Computed values

MgZr3N (space group Pmmm)
functional: MACE-MPA-0 (machine-learned potential)
V/N: 19.1 Å3/atom

B4PAsSb2 (space group R3m), -1% axial strain in the [11-20] direction
functional: DFT (PBEsol)
V/N: 15.0 Å3/atom

LuOBr (space group P4/nmm)
functional: DFT (PBEsol)
formation energy per atom: -2.98 eV atom⁻¹

Hf2In2N (space group R-3m)
functional: MACE-MPA-0 (machine-learned potential)
frequency of the lowest Γ-point optical mode (negative values denote imaginary frequencies): 51.90 1/cm

MgPb2SnSe4 (space group P2/m)
functional: SCAN
V/N: 26.4 Å3/atom

Cd2Hg3Se5 (space group R3m)
functional: rev-vdW-DF2
remark: doubtful: it includes the strain energy of another functional's geometry
formation energy per atom: -0.30 eV atom⁻¹

Mg3Sc2Os (space group P4/mmm)
functional: HSE06 hybrid DFT
remark: without LO-TO splitting
highest Γ-point phonon frequency: 316 1/cm

YHfN2 (space group R-3m)
functional: DFT (PBEsol)
remark: without LO-TO splitting
highest Γ-point phonon frequency: 562 1/cm